Relaxed structures from a DFT study of Ga on As's site at the Ga core of the perfect 60° dislocation in GaAs (F-43m)

They can include metastable forms and reference structures, such as a clean host or a free molecule. Learned potentials proposed many of the starting structures, and made any amorphous part.

The defect in the dipole's cell (As287Ga289), relaxed in r2SCAN:
576
Lattice="18.9511 -19.7375 -0.8986 22.6495 19.7375 0.508 0 0 16.0337" pbc="T T T"
As 24.822 -0.42 -0.186
Ga 27.065 0.454 -0.188
As 23.02 -3.704 0.023
Ga 18.34 -2.879 0.004
Ga 25.328 -2.867 0.033
Ga 23.181 -6.171 0.146
As 16.103 -3.753 0.085
As 20.637 -16.858 0.2
Ga 23.02 -16.025 0.2
As 23.185 -13.559 0.231
As 25.605 -10.278 0.233
Ga 20.924 -9.452 0.219
As 20.873 -6.99 0.163
As 27.958 -6.927 0.217
Ga 16.267 -6.194 0.22
As 30.337 -3.442 0.215
Ga 16.1 -16.034 0.258
As 16.264 -13.581 0.311
Ga 25.552 -12.768 0.251
Ga 18.572 -12.739 0.255
As 18.618 -10.284 0.259
Ga 27.953 -9.444 0.277
Ga 30.301 -5.996 0.284
Ga 14.063 -9.48 0.374
As 14.009 -7.057 0.382
Ga 11.646 -3.014 0.413
As 11.14 -0.64 0.384
As 11.773 -10.284 0.493
Ga 32.884 -2.742 0.489
Ga 9.474 -6.363 0.613
As 7.161 -7.041 0.718
As 9.471 -3.982 0.74
As 40.427 -0.437 0.651
As 33.524 -0.327 0.723
Ga 35.916 0.434 0.676
As 36.428 2.867 0.82
Ga 32.092 4.006 0.75
Ga 5.17 -2.852 0.869
Ga 34.431 7.047 0.929
Ga 1.196 0.443 1.038
As 32.096 6.373 1.02
As 5.709 -0.436 1.066
Ga 8.136 0.332 1.064
As 8.824 2.745 1.137
Ga 29.796 2.94 1.087
Ga 29.811 10.29 1.155
Ga 11.362 3.45 1.27
As 11.317 6.001 1.257
Ga 13.655 6.921 1.337
Ga 27.565 7.08 1.277
As 13.658 9.442 1.285
As 27.522 9.501 1.262
Ga 25.33 13.595 1.337
As 18.413 6.15 1.423
As 25.322 6.182 1.377
Ga 20.718 6.981 1.421
As 20.672 9.443 1.385
Ga 16.003 10.269 1.357
Ga 22.976 10.282 1.359
As 23.028 12.739 1.38
As 16.063 12.757 1.357
Ga 18.423 13.555 1.397
As 25.502 16.046 1.413
As 16.266 2.834 1.477
As 23.254 2.859 1.536
Ga 18.571 3.685 1.514
Ga 25.504 3.735 1.481
As 18.621 16.019 1.451
Ga 20.995 16.863 1.458
As 14.451 -0.543 1.55
Ga 16.681 0.385 1.68
As 21.364 -0.442 1.776
Ga 23.62 0.415 1.775
As 28.215 -0.449 1.864
Ga 30.239 0.776 1.929
As 19.52 -3.719 2.03
Ga 21.797 -2.884 1.999
As 26.586 -3.695 2.08
Ga 14.934 -2.93 2.072
As 17.183 -16.886 2.241
Ga 19.523 -16.022 2.21
Ga 22.031 -12.738 2.235
As 22.084 -10.275 2.226
Ga 24.415 -9.465 2.227
As 17.416 -7.017 2.224
As 24.376 -6.994 2.167
Ga 19.696 -6.174 2.16
Ga 26.701 -6.165 2.196
Ga 28.931 -2.827 2.158
As 19.699 -13.566 2.252
Ga 15.157 -12.737 2.325
As 29.118 -10.322 2.301
Ga 17.473 -9.464 2.268
As 31.475 -6.892 2.32
As 15.186 -10.301 2.362
Ga 12.867 -6.266 2.405
As 12.75 -3.853 2.395
Ga 10.627 -9.525 2.526
Ga 33.853 -6.127 2.457
As 34.016 -3.642 2.501
As 10.609 -7.126 2.588
Ga 36.452 -2.866 2.561
Ga 6.073 -6.201 2.747
As 36.974 -0.435 2.671
Ga 39.351 0.415 2.665
As 6.158 -3.77 2.848
Ga 8.461 -3.091 2.787
Ga 32.49 0.662 2.75
As 32.96 3.08 2.847
Ga 35.313 3.791 2.788
As 35.502 6.206 2.917
As 2.271 -0.413 3.036
As 9.051 -0.725 3.091
Ga 4.649 0.439 3.068
As 5.202 2.865 3.1
Ga 7.654 3.62 3.135
Ga 28.77 3.79 3.131
Ga 30.957 7.096 3.076
As 30.955 9.502 3.129
As 7.759 6.111 3.162
As 28.707 6.235 3.233
Ga 10.14 6.887 3.24
As 12.676 2.705 3.315
Ga 12.488 10.315 3.268
Ga 26.393 10.315 3.28
As 26.424 12.749 3.324
Ga 13.152 0.234 3.434
Ga 14.998 3.635 3.437
As 14.884 6.12 3.366
As 21.889 6.158 3.432
Ga 17.212 6.963 3.412
Ga 24.166 7.005 3.382
As 17.182 9.441 3.37
As 24.115 9.456 3.355
Ga 19.511 10.262 3.389
As 19.572 12.727 3.399
Ga 21.901 13.564 3.393
Ga 24.432 16.892 3.433
As 19.786 2.857 3.543
As 26.58 2.899 3.521
Ga 22.064 3.702 3.522
As 22.097 16.022 3.453
As 17.901 -0.447 3.734
Ga 20.161 0.408 3.737
As 24.808 -0.452 3.822
Ga 27.024 0.482 3.794
As 23.009 -3.721 4.034
Ga 18.337 -2.882 4.013
Ga 25.315 -2.888 4.041
As 16.101 -3.755 4.094
As 20.637 -16.858 4.203
Ga 16.059 -16.035 4.23
Ga 23.02 -16.024 4.206
As 23.184 -13.559 4.238
As 25.603 -10.279 4.241
Ga 20.918 -9.459 4.228
As 20.867 -6.999 4.173
As 27.955 -6.93 4.225
Ga 16.265 -6.195 4.228
Ga 23.174 -6.183 4.156
As 30.335 -3.451 4.221
As 16.253 -13.585 4.314
Ga 25.551 -12.769 4.26
Ga 18.563 -12.745 4.259
As 18.612 -10.29 4.267
Ga 27.951 -9.446 4.287
Ga 30.298 -6.001 4.296
Ga 14.061 -9.481 4.383
As 14.009 -7.059 4.391
Ga 11.646 -3.019 4.42
As 11.14 -0.644 4.392
As 11.777 -10.289 4.506
Ga 32.876 -2.739 4.496
Ga 9.472 -6.369 4.62
As 7.16 -7.051 4.723
As 9.471 -3.987 4.747
As 40.428 -0.438 4.659
As 33.498 -0.314 4.716
Ga 35.898 0.44 4.676
As 36.369 2.878 4.773
Ga 5.17 -2.852 4.878
Ga 1.197 0.443 5.044
Ga 32.074 3.967 4.972
As 32.115 6.356 5.049
Ga 34.425 7.044 4.951
As 5.71 -0.436 5.074
Ga 8.136 0.333 5.072
As 8.825 2.745 5.146
As 29.848 3.117 5.197
Ga 27.565 7.063 5.237
Ga 29.809 10.278 5.157
Ga 11.365 3.45 5.28
As 11.318 6.001 5.266
Ga 13.656 6.92 5.346
As 13.659 9.441 5.294
As 27.52 9.488 5.26
Ga 25.33 13.594 5.345
As 18.412 6.15 5.433
As 25.313 6.184 5.386
Ga 20.717 6.98 5.431
As 20.672 9.442 5.394
Ga 16.004 10.267 5.366
Ga 22.976 10.281 5.366
As 23.028 12.738 5.388
As 16.064 12.755 5.365
Ga 18.424 13.554 5.405
As 25.502 16.045 5.422
As 16.266 2.833 5.486
Ga 18.57 3.684 5.522
Ga 25.43 3.738 5.495
As 18.622 16.018 5.459
Ga 20.996 16.862 5.467
As 14.45 -0.542 5.56
As 23.202 2.851 5.561
Ga 16.681 0.384 5.691
As 21.36 -0.448 5.785
As 28.268 -0.365 5.837
Ga 23.614 0.411 5.78
As 19.518 -3.721 6.04
Ga 21.793 -2.889 6.008
As 26.603 -3.665 6.089
Ga 14.935 -2.929 6.081
Ga 30.26 0.909 6.075
As 17.162 -16.879 6.223
Ga 19.51 -16.022 6.204
Ga 22.031 -12.736 6.241
As 22.087 -10.271 6.234
Ga 24.419 -9.458 6.235
As 17.417 -7.015 6.232
As 24.385 -6.983 6.176
Ga 19.695 -6.175 6.169
Ga 26.713 -6.144 6.204
Ga 28.947 -2.776 6.153
As 19.697 -13.565 6.256
Ga 15.17 -12.729 6.337
As 29.118 -10.322 6.31
Ga 17.477 -9.461 6.277
As 31.476 -6.894 6.328
As 15.193 -10.295 6.371
Ga 12.869 -6.263 6.413
As 12.751 -3.851 6.404
Ga 10.634 -9.518 6.535
Ga 33.854 -6.125 6.463
As 34.015 -3.639 6.506
As 10.612 -7.12 6.597
Ga 36.45 -2.861 6.566
As 36.968 -0.428 6.668
Ga 39.347 0.42 6.667
Ga 6.074 -6.204 6.752
Ga 8.462 -3.092 6.794
Ga 32.564 0.713 6.768
Ga 35.44 3.789 6.836
As 6.16 -3.773 6.855
As 33.155 3.078 6.925
As 35.53 6.211 6.928
As 2.27 -0.41 7.043
As 9.051 -0.725 7.099
Ga 4.648 0.441 7.075
As 5.201 2.867 7.107
Ga 7.653 3.621 7.143
Ga 30.987 7.118 7.082
As 30.961 9.52 7.14
Ga 28.742 3.918 7.208
As 7.758 6.112 7.17
As 28.708 6.323 7.24
Ga 10.14 6.887 7.248
As 12.68 2.707 7.326
Ga 12.488 10.314 7.278
Ga 26.395 10.307 7.28
As 26.425 12.744 7.33
Ga 13.152 0.236 7.443
Ga 15.005 3.636 7.449
As 14.886 6.121 7.377
As 21.888 6.158 7.444
Ga 17.214 6.963 7.423
Ga 24.165 7.009 7.389
As 17.183 9.44 7.38
As 24.114 9.458 7.365
Ga 19.512 10.261 7.398
As 19.572 12.727 7.407
Ga 21.901 13.563 7.402
Ga 24.431 16.896 7.439
As 26.592 2.913 7.499
Ga 22.042 3.702 7.547
As 22.097 16.022 7.461
As 19.772 2.854 7.562
As 17.904 -0.447 7.745
Ga 20.165 0.406 7.75
As 24.827 -0.438 7.825
Ga 27.046 0.495 7.789
As 23.017 -3.712 8.041
Ga 18.338 -2.881 8.022
As 16.101 -3.753 8.103
Ga 25.324 -2.875 8.05
As 20.627 -16.855 8.204
Ga 23.014 -16.024 8.211
As 23.183 -13.558 8.246
As 25.604 -10.276 8.25
Ga 20.925 -9.453 8.236
As 20.873 -6.993 8.181
As 27.958 -6.924 8.233
Ga 16.267 -6.193 8.237
Ga 23.18 -6.175 8.164
As 30.337 -3.438 8.223
Ga 16.117 -16.035 8.256
As 16.27 -13.581 8.325
Ga 25.55 -12.767 8.267
Ga 18.574 -12.739 8.27
As 18.62 -10.284 8.275
Ga 27.952 -9.443 8.294
Ga 30.3 -5.995 8.301
Ga 14.066 -9.478 8.391
As 14.011 -7.056 8.4
Ga 11.647 -3.016 8.428
As 11.139 -0.642 8.401
As 11.783 -10.287 8.514
Ga 32.879 -2.743 8.504
Ga 9.474 -6.364 8.629
As 7.162 -7.043 8.732
As 40.425 -0.433 8.663
As 33.511 -0.323 8.728
Ga 35.916 0.439 8.687
As 9.472 -3.983 8.756
As 36.459 2.865 8.811
Ga 5.17 -2.849 8.882
Ga 32.136 3.967 8.967
Ga 34.44 7.045 8.956
As 5.709 -0.434 9.081
Ga 8.135 0.334 9.079
Ga 1.195 0.445 9.052
As 32.13 6.356 9.055
As 8.823 2.746 9.153
As 29.905 3.109 9.166
Ga 29.813 10.288 9.167
Ga 11.364 3.451 9.288
As 11.318 6.001 9.274
Ga 27.563 7.09 9.26
As 13.659 9.442 9.303
As 27.52 9.508 9.274
Ga 25.328 13.6 9.346
As 18.416 6.151 9.445
As 25.32 6.191 9.394
Ga 13.656 6.921 9.356
Ga 20.721 6.98 9.442
As 20.673 9.442 9.404
Ga 16.004 10.268 9.373
Ga 22.976 10.281 9.377
As 23.028 12.739 9.397
As 16.065 12.757 9.372
Ga 18.424 13.557 9.413
As 25.502 16.05 9.426
As 16.274 2.837 9.504
Ga 18.581 3.686 9.548
Ga 25.452 3.748 9.494
As 18.621 16.022 9.464
Ga 20.995 16.866 9.473
As 14.452 -0.539 9.568
As 23.224 2.856 9.57
Ga 16.683 0.387 9.7
As 21.378 -0.44 9.794
As 28.279 -0.357 9.846
Ga 23.638 0.416 9.793
As 19.524 -3.715 10.048
Ga 21.801 -2.882 10.016
As 26.61 -3.658 10.097
Ga 14.936 -2.925 10.089
Ga 30.279 0.904 10.092
As 17.197 -16.883 10.249
Ga 19.532 -16.02 10.223
As 22.091 -10.267 10.243
Ga 24.422 -9.453 10.244
As 17.422 -7.01 10.241
As 24.39 -6.977 10.184
Ga 19.7 -6.169 10.177
Ga 26.718 -6.138 10.213
Ga 28.956 -2.771 10.162
As 19.705 -13.562 10.267
Ga 15.182 -12.724 10.345
Ga 22.036 -12.732 10.252
As 29.118 -10.32 10.318
Ga 17.484 -9.455 10.285
As 31.476 -6.889 10.335
As 15.2 -10.291 10.379
Ga 12.872 -6.258 10.421
As 12.753 -3.846 10.413
Ga 10.64 -9.512 10.54
Ga 33.855 -6.127 10.471
As 34.017 -3.643 10.514
As 10.615 -7.115 10.605
Ga 36.452 -2.865 10.576
As 36.976 -0.433 10.681
Ga 39.355 0.42 10.678
Ga 6.073 -6.192 10.757
Ga 8.463 -3.086 10.801
Ga 32.585 0.722 10.773
Ga 35.48 3.793 10.839
As 6.159 -3.763 10.862
As 33.199 3.078 10.919
As 35.542 6.215 10.936
As 9.053 -0.72 11.106
As 2.269 -0.41 11.051
Ga 4.647 0.44 11.084
As 5.195 2.868 11.114
Ga 31.003 7.124 11.085
As 30.967 9.525 11.147
Ga 7.649 3.621 11.15
Ga 28.779 3.914 11.181
As 7.757 6.113 11.178
As 28.725 6.322 11.241
As 12.676 2.708 11.333
Ga 10.139 6.888 11.256
Ga 12.488 10.317 11.285
Ga 26.387 10.336 11.283
As 26.422 12.765 11.335
As 14.885 6.122 11.385
Ga 17.213 6.966 11.432
Ga 24.173 7.005 11.402
As 17.183 9.443 11.388
As 24.118 9.458 11.376
Ga 19.511 10.264 11.406
As 19.572 12.73 11.415
Ga 21.901 13.567 11.41
Ga 24.431 16.895 11.448
Ga 13.153 0.238 11.45
As 26.63 2.914 11.504
Ga 14.998 3.637 11.457
As 21.897 6.159 11.457
As 22.096 16.026 11.469
As 19.814 2.863 11.584
Ga 22.102 3.706 11.579
As 17.911 -0.439 11.751
As 24.852 -0.428 11.841
Ga 20.173 0.412 11.756
Ga 27.082 0.499 11.821
As 23.024 -3.704 12.05
Ga 18.342 -2.875 12.029
As 16.105 -3.748 12.111
Ga 25.332 -2.868 12.06
As 20.635 -16.856 12.224
Ga 23.019 -16.023 12.225
Ga 20.928 -9.449 12.245
As 20.876 -6.988 12.19
As 27.959 -6.921 12.242
Ga 16.271 -6.188 12.244
Ga 23.184 -6.168 12.173
As 30.34 -3.436 12.235
Ga 16.13 -16.034 12.27
As 16.274 -13.579 12.335
As 23.185 -13.557 12.256
Ga 25.551 -12.766 12.277
Ga 18.579 -12.737 12.28
As 18.623 -10.281 12.285
As 25.606 -10.274 12.259
Ga 27.953 -9.44 12.303
Ga 30.3 -5.992 12.31
Ga 14.071 -9.473 12.397
As 14.014 -7.052 12.407
Ga 11.648 -3.011 12.437
As 11.14 -0.637 12.409
As 11.787 -10.281 12.52
Ga 32.879 -2.747 12.51
Ga 9.477 -6.357 12.635
As 7.162 -7.027 12.736
As 40.428 -0.434 12.676
As 33.512 -0.33 12.731
Ga 35.916 0.433 12.697
As 9.473 -3.977 12.763
As 36.472 2.86 12.823
Ga 5.169 -2.85 12.894
Ga 32.164 3.96 12.935
Ga 34.442 7.05 12.957
As 5.708 -0.435 13.09
Ga 8.135 0.333 13.088
Ga 1.197 0.445 13.062
As 29.945 3.085 13.139
As 32.134 6.354 13.062
As 8.821 2.746 13.161
Ga 27.555 7.133 13.232
Ga 29.814 10.308 13.165
Ga 11.361 3.451 13.295
As 11.317 6.001 13.282
As 13.659 9.443 13.31
As 27.519 9.541 13.267
As 25.338 6.19 13.41
Ga 13.654 6.921 13.363
As 20.673 9.445 13.411
Ga 16.004 10.269 13.382
Ga 22.976 10.284 13.384
As 23.028 12.741 13.405
As 16.064 12.757 13.381
Ga 18.424 13.556 13.422
Ga 25.33 13.597 13.363
As 25.502 16.048 13.438
As 16.269 2.837 13.505
Ga 18.574 3.687 13.545
As 18.415 6.152 13.451
Ga 20.72 6.983 13.451
As 18.621 16.021 13.476
Ga 20.995 16.865 13.484
As 14.454 -0.537 13.575
As 23.32 2.873 13.614
Ga 25.59 3.752 13.556
Ga 16.684 0.389 13.706
As 21.381 -0.43 13.797
Ga 23.644 0.422 13.8
As 28.306 -0.338 13.89
Ga 21.804 -2.874 14.023
As 19.527 -3.709 14.055
As 26.617 -3.648 14.107
Ga 14.939 -2.922 14.097
Ga 19.526 -16.021 14.239
As 17.423 -7.008 14.249
As 24.392 -6.974 14.193
Ga 19.701 -6.165 14.185
Ga 26.72 -6.132 14.223
Ga 28.964 -2.757 14.177
As 17.185 -16.881 14.273
As 19.704 -13.562 14.279
Ga 22.036 -12.732 14.262
As 22.091 -10.266 14.252
As 29.118 -10.322 14.326
Ga 17.484 -9.453 14.293
Ga 24.423 -9.451 14.253
As 31.476 -6.891 14.343
Ga 15.184 -12.72 14.353
As 15.198 -10.288 14.388
Ga 12.878 -6.251 14.429
As 12.755 -3.841 14.421
Ga 30.253 0.969 14.354
Ga 10.651 -9.493 14.543
Ga 33.854 -6.126 14.481
As 34.015 -3.643 14.524
As 10.621 -7.1 14.612
Ga 36.451 -2.865 14.586
As 36.975 -0.434 14.694
Ga 39.353 0.42 14.689
Ga 6.073 -6.199 14.771
Ga 8.462 -3.089 14.811
Ga 32.601 0.695 14.783
Ga 35.504 3.806 14.847
As 6.159 -3.769 14.873
As 33.22 3.056 14.886
As 35.539 6.222 14.942
As 9.051 -0.723 15.116
As 2.27 -0.411 15.061
Ga 4.648 0.439 15.094
As 5.2 2.866 15.125
Ga 29.021 4.096 15.123
Ga 31.006 7.186 15.071
As 30.975 9.573 15.148
Ga 7.652 3.62 15.16
As 7.759 6.112 15.187
As 28.71 6.44 15.233
As 12.675 2.707 15.34
Ga 10.139 6.887 15.264
Ga 12.488 10.316 15.293
Ga 26.394 10.313 15.306
As 14.884 6.122 15.392
Ga 17.212 6.965 15.438
Ga 24.173 7.01 15.412
As 17.182 9.442 15.396
As 24.116 9.458 15.381
Ga 19.511 10.263 15.414
As 19.572 12.729 15.424
As 26.425 12.749 15.35
Ga 21.9 13.566 15.419
Ga 13.152 0.236 15.458
Ga 14.998 3.636 15.462
As 21.895 6.159 15.459
As 22.097 16.024 15.478
Ga 24.431 16.894 15.458
As 19.792 2.858 15.572
As 26.859 2.929 15.614
Ga 22.07 3.703 15.561
As 17.907 -0.444 15.758
Ga 20.169 0.41 15.76
